First-principles data

[r2SCAN+rVV10] α-cristobalite SiO2(101) with 4.9 single silanols per nm², band of the O-H stretch of hydrogen-bonded OH bonded to Hf and Si (one mode per cell) at the reacting site before the step O-HfCl3* + O → O-HfOCl2* + Cl (earlier: HfCl4 binds at O-H and loses Cl as HCl), 1.6 nm² cell (remark: such values missed their lab check in r2SCAN+rVV10): harmonic wavenumber = 3537 cm-1, harmonic wavenumber with D in place of H = 2576 cm-1
[RPBE] molybdenite (MoS2) in P63/mmc, H–Ta defect pair (H_i–Ta_Mo), 2H polytype, at the measured lattice, charge 0, C2v symmetry, local vibrational mode: the 3rd highest of 4: harmonic wavenumber = 640 cm-1
[r2SCAN+rVV10] amorphous InGaZnO4 surface carrying 6.9 × 10¹⁴ OH/cm², band of the bend of OH bonded to Ga and In (one mode per cell) at the reacting site before the step O-H* + SiH3(NiPr2) → O-SiH3* + HNiPr2, cell covering 1.2 square nanometres (remark: such values missed their lab check in r2SCAN+rVV10; one small patch, and a learned potential made the glass): harmonic wavenumber = 947 cm-1, harmonic wavenumber with D in place of H = 714 cm-1
[DFT-PBEsol] hydroxyl-terminated α-Al2O3(0001) (15.3 μ-OH/nm²), band of the antisymmetric C-H stretch of CH3 bonded to C (mixed with the antisymmetric C-H stretch of CH2 bonded to C and Zn; 2 modes per cell) at the reacting site after the step O-SiMe3* + ZnEt2 → O-ZnEt* + SiMe3Et (earlier: SiMe3(NMe2) binds at O-H and loses NMe2 as HNMe2), cell covering 1.4 square nanometres (remark: such values missed their lab check in r2SCAN+rVV10; another conformer than in r2SCAN+rVV10; the product may have lower forms): harmonic wavenumber (intensity-weighted mean) = 2977 cm-1
[rev-vdW-DF2] hydroxylated (-111) face of monoclinic-phase HfO2 with singly coordinated OH at 2.3 nm⁻² and bridging OH at 2.3 nm⁻², band of the antisymmetric Si-Cl stretch of Cl bonded to Hf and Si (mixed with the antisymmetric Hf-O stretch of O bonded to three Hf and Si; antisymmetric Hf-O stretch of OH bonded to two Hf; one mode per cell) at the reacting site after the step O-H* + SiCl4 → O-SiCl3* + HCl, cell covering 1.3 square nanometres (remark: such values missed their lab check in r2SCAN+rVV10; the product may have lower forms; less sure, as it couples to atoms that were held): harmonic wavenumber = 423 cm-1
[DFT (r2SCAN)] InP, O–N defect pair (O_P–N_P), charge +1, Cs symmetry, local vibrational mode: the highest of 6, mainly a stretch of In-N (remark: the structure may be metastable in r2SCAN): harmonic wavenumber = 488 cm-1, harmonic wavenumber (64-site cell, one k-point) = 481 cm-1, harmonic wavenumber (¹⁵N in place of ¹⁴N at the defect's N) = 472 cm-1
[rev-vdW-DF2] bare ruthenium (0001) substrate, band of the bend of CH bonded to two C and Ru (mixed with the C-C stretch of CH bonded to two C and Ru; the 3rd highest in wavenumber of 7 such; one mode per cell) at the reacting site after the step C5H5* → C5H4* + H* (earlier: Cp is adsorbed alone), cell covering 1.0 square nanometres (remark: such values missed their lab check in r2SCAN+rVV10; the product may have lower forms): harmonic wavenumber = 1030 cm-1
[RPBE at r2SCAN's lattice] cubic Y2O3 in Ia-3, Al on Y's site next to F on O's site, charge -1, C1 symmetry, local vibrational mode: the 2nd highest of 2 (remark: its lab check passed, but had no case like this; the structure may be metastable in r2SCAN; may lie within the host's longitudinal optical band): harmonic wavenumber = 638 cm-1
[DFT (r2SCAN)] GaN, Na atom occupying a Ga lattice site, charge +1, C3v symmetry, local vibrational mode: the 2nd highest of 3, mostly of atoms other than the defect's Na, in a phonon gap (remark: its lab check passed, but had no case like this; the ground state's spin is unsure): harmonic wavenumber = 466 cm-1
[DFT (r2SCAN)] ZnTe, N–Al defect pair (N_Te–Al_Zn), charge 0, C3v symmetry, local vibrational mode: the 3rd highest of 4 found about its light atoms (remark: further local modes may be missing): harmonic wavenumber = 298 cm-1, harmonic wavenumber (64-site cell, one k-point) = 300 cm-1, harmonic wavenumber (¹⁵N in place of ¹⁴N at the defect's N) = 296 cm-1
[r2SCAN+rVV10] bare Rh(111), loss peak (mostly the Si-H stretch of SiH bonded to Cl and two Rh) in the infrared difference spectrum (after less before, reacting groups only, field normal to the surface, 20 cm-1 line width) of the step SiH2Cl* → SiH2* + Cl* (earlier: SiH2Cl2 dissociates at its bond to Cl), 1.0 nm² cell (remark: such values missed their lab check in r2SCAN+rVV10; the product may have lower forms): harmonic wavenumber = 2195 cm-1
[DFT-PBEsol] β-Si3N4(0001) with 6.0 NH2 and 6.0 NH per nm², band of the less bonded N-H stretch of hydrogen-bonded NH2 bonded to Hf and Si (one mode per cell) at the reacting site before the step N-HfCl2(NH2)* + NH3 → N-HfCl(NH2)2* + HCl (earlier: HfCl4 binds at N-H and loses Cl as HCl, then NH3 replaces the grafted group's Cl with NH2, releasing HCl), 1.5 nm² cell (remark: such values missed their lab check in r2SCAN+rVV10): harmonic wavenumber = 3398 cm-1